{"compound": "hexagonal RhCo", "space_group": "P-6m2", "method": "PET-OMat-S (machine-learned potential)", "compression modulus [GPa]": 141}
{"compound": "triclinic Hf4TiSnS12", "space_group": "P-1", "system": "nanosheet, 1-layer", "method": "rev-vdW-DF2", "cleaving energy [J/m²]": 0.32}
{"compound": "ZnGeN2", "space_group": "R-3m", "system": "neutral Ge vacancy, 28-atom cell", "method": "r2SCAN+rVV10", "total spin moment ms of the cell [Bohr magnetons]": 3.981, "highest spin moment of any atom [Bohr magnetons]": 0.296}
{"compound": "β-Si3N4", "space_group": "P63/m", "expt.": "static permittivity 7.9 (ceramic, hot-pressed, at 10 GHz)", "method": "PBE", "static εr": 8.2}